{"formula": "AuSn2", "sg": "Pa-3, No. 205", "xc": "a learned potential, harmonic, on a structure that the potential relaxed and DFT didn't", "lowest zone-center optical phonon frequency (MLIP, imaginary shown as negative) [cm⁻¹]": 32, "maximum phonon frequency at Γ from a machine-learned interatomic potential (no NAC) [cm⁻¹]": 161, "minimum phonon frequency over cell-doubling q-points with a machine-learned interatomic potential (negative values denote imaginary frequencies) [cm⁻¹]": 19, "wavenumber of the largest imaginary mode from a machine-learned force field (written as negative, 0 if absent) [cm⁻¹]": -7, "phonon ω_max (MLIP) [cm⁻¹]": 161}
{"formula": "LuTe2Tl", "sg": "R-3m, No. 166", "xc": "r2SCAN+rVV10", "static relative permittivity": 20.5}